compound; space group; functional; result
RhB; Pnma; r²SCAN; "closest B–B contact distance 1.96 angstrom; shortest Rh–B bond length 2.21 angstrom"
orthorhombic PuBiY2O8; No. 65; r²SCAN+U; "shortest Pu–O bond length 2.02 angstrom; shortest Bi–O bond length 2.06 angstrom; shortest Y–O bond length 2.21 angstrom"
Zr5C4O; Immm; r²SCAN; "shortest Zr–C bond length 2.24 angstrom; shortest Zr–O bond length 2.34 angstrom"
tetragonal AlGaPd14; No. 123; r²SCAN; "shortest Pd–Al bond length 2.69 angstrom; shortest Pd–Ga bond length 2.70 angstrom; closest Pd–Pd contact distance 2.70 angstrom"
hexagonal Al2Ni3Y; No. 191; r²SCAN; "shortest Ni–Al bond length 2.42 angstrom; closest Ni–Ni contact distance 2.47 angstrom; shortest Y–Ni bond length 2.76 angstrom; shortest Y–Al bond length 3.04 angstrom"
tetragonal Al3CuPd4La2; No. 115; r²SCAN; "shortest Pd–Al bond length 2.50 angstrom; shortest Pd–Cu bond length 2.57 angstrom; shortest La–Pd bond length 3.29 angstrom"
Cs2AuHgCl; P4/nmm; r²SCAN+rVV10; "shortest Au–Hg bond length 3.01 angstrom; shortest Cs–Cl bond length 3.38 angstrom"
hexagonal AlIr2Mg4Si; No. 187; r²SCAN; "shortest Ir–Al bond length 2.43 angstrom; shortest Ir–Si bond length 2.43 angstrom; closest Mg–Mg contact distance 2.83 angstrom"
monoclinic PaTh2N3; No. 12; r²SCAN; "shortest Pa–N bond length 2.42 angstrom; shortest Th–N bond length 2.54 angstrom"
NiAuTe2; R-3m; r²SCAN+rVV10; "shortest Au–Te bond length 2.58 angstrom; shortest Ni–Te bond length 2.59 angstrom"
tetragonal Ru2ZnO6; No. 136; r²SCAN; "shortest Ru–O bond length 1.92 angstrom; shortest Zn–O bond length 2.06 angstrom"
cubic U3CaK4S12; No. 229; r²SCAN+rVV10; "shortest U–S bond length 2.43 angstrom; shortest Ca–S bond length 2.72 angstrom; shortest K–S bond length 3.65 angstrom"